First-principles data

| Formula | Space group | System | Theory | Result |
|---|---|---|---|---|
| Hg<sub>4</sub>Te<sub>3</sub>Se | Pm | - | PET-OMat-S+D3(BJ) (machine-learned potential) | B<sub>0</sub> 25 GPa |
| HfScAg<sub>8</sub> | P4/m | - | WC | D(E) averaged from about 0.2 eV below to about 0.2 eV above E<sub>F</sub> 0.242 states/eV per atom |
| V2MnFe | Fm-3m | - | DFT (PBEsol) | lowest Γ-point phonon frequency excluding acoustic modes (imaginary reported as negative) 219.1 cm^-1 |
| TaInF<sub>6</sub> | Fm-3m | - | DFT (PBEsol) | formation energy from the elements -2.89 eV/atom |
| PtGe3Se4Te4 | Cm | - | rVV10 | volume per atom 26.0 Å^3/atom |
| GaBNAs | P-6m2 | -2% biaxial strain in the (0001) plane | HSE06+D3 | cell parameter a 3.202 Å; c-axis lattice parameter 7.196 Å; mass per unit volume 4.404 g/cm³; average nearest-neighbor distance 1.849 Å; distance from boron to the closest atom in its first coordination shell 1.849 Å; longest B–neighbour distance in the first coordination sphere 1.849 Å |
| AlSH | P-6m2 | - | SCAN | volume per atom 10.9 Å^3/atom |
| Zr<sub>2</sub>GaN | C2/m | - | LDA (VWN) | D(E) averaged from about 0.4 eV below to about 0.4 eV above E<sub>F</sub> 0.387 states/eV per atom |
| HgZn<sub>4</sub>Se<sub>2</sub>Te<sub>3</sub> | R3m | - | r2SCAN meta-GGA | formation energy from the elements -0.54 eV/atom |
| EuZn<sub>2</sub>GaSi | I4mm | - | r2SCAN meta-GGA | lowest Γ-point phonon frequency excluding acoustic modes (imaginary reported as negative) 80.23 cm^-1 |
| Ga2Sb | P63/mmc | +1.2% uniaxial strain along [0001] | HSE06 hybrid DFT | volume per atom 22.0 Å^3/atom |
| RbTlPb<sub>2</sub>Cl<sub>6</sub> | R3 | - | AM05 | theoretical minimum direct band gap 2.772 eV |